Calculated properties

Within r2SCAN, MnNiF6 (No. 148) is found to have a theoretical bandgap energy of 1.89 eV.